First-principles data

Compound  Symmetry  Case  experimental value  Method  Remark  Result
InBi3Te3  R3m  biaxial ε∥ = +2%, (0001) plane  -  optB88-vdW  doubtful: the average over energy may be far from the value at the Fermi level itself, and can even change the other way  average DOS within approximately ±0.2 eV of the Fermi level 0.341 states/eV per atom
ordered W0.5Mo0.5Se2  -  2D sheet  -  PBEsol  -  EA 3.70 eV
TiPt6Si6  P6/mmm  at 10 GPa  -  PBEsol  -  atomic volume 14.5 Å^3/atom
AgAlMo2O8  P2  -3% biaxial strain in the (001) plane  -  MACE-MPA-0 (machine-learned potential)  -  strain-induced change in total energy 11.92 meV/atom; mean in-plane normal stress in the tension-positive convention -5.773 GPa
ordered In0.75Ga0.25P  P-43m  -  -  PBE+D3(BJ)  -  atomic volume 24.2 Å^3/atom
WVS4  P-6m2  biaxial ε∥ = +3%, (10-10) plane  -  HSEsol  -  maximum atom-resolved spin moment 0.997 μ_B
θ-Al2O3  C2/m  +2% uniaxial strain along [001]  unstrained Al2O3 (θ, C2/m): band gap = 7.4 eV  HSE06@PBE  -  computed energy gap 6.37 eV
ordered Mg0.5Zn0.5Te  Cmmm  -  -  HSE06  -  computed energy gap 2.37 eV
beta-silicon carbide  -  under uniaxial strain of +2.4% in the [001] direction, other dimensions fixed  unstrained SiC (β, sphalerite, F-43m): band gap = 2.3 eV (298 K)  GW (G₀W₀@LDA)  -  computed energy gap 2.15 eV
Ta3Mn3Sb2  Pmm2  -  -  PET-OMat-S (machine-learned potential)  -  ΔHf 0.08 eV/atom
Ga2NAs  P3m1  -  -  RPBE  -  average DOS within approximately ±0.2 eV of the Fermi level 0.134 states/eV per atom
germanium diselenide  -  2D sheet  -  r2SCAN+rVV10  doubtful: it includes the strain energy of another functional's geometry  ΔHf -0.10 eV/atom